Simulation summary

crystal & space group & system & functional & remark & result \\
\hline
the gas-phase ligand exchange Ni(CH2CHCH2)Cp + SiH3N(CH3)2 → Ni(N(CH3)2)Cp + SiH3CH2CHCH2 & - & - & ωB97X-D3(BJ) & - & reaction entropy ΔS$_r$ (298 K, 1 bar) 38.4 J/(mol K); ΔZPVE from reactants to products -5.6 kJ mol⁻¹ \\
gaseous ZnMe(hmds) & - & name: (bis(trimethylsilyl)amido)(methyl)zinc & r2SCAN-D4//ωB97X-D3(BJ) & not checked against measurements; the ion is at best metastable & AEA -0.03 eV; VDE (anion) 1.15 eV \\
indium gallium zinc oxide & P2/m & interstitial oxygen (O$_{\mathrm{i}}$), Ga and Zn ordered in rows, charge -1, spin 1/2, about Cs symmetry, nucleus: Ga with 5 O at 1.90 to 1.94 Å, 1.92 Å from the atom with the most spin & HSE & this charge is never the stable one; the state is in doubt; the isotropic part lacks core polarization & Fermi contact term for ⁶⁹Ga -49.2 MHz; axial hyperfine coupling constant b of ⁶⁹Ga (with A∥ = a + 2b) 1.30 MHz \\
reaction WCl$_6$* + Al* → WCl$_5$* + AlCl* on the W(110) surface & - & - & harmonic transition-state theory on RPBE//rev-vdW-DF2 & the saddle is mainly another motion than the bond's breaking; further bonds break past the saddle & base-10 logarithm of the per-site reverse rate constant in s⁻¹ at 300 °C and unit coverages -18.1 \\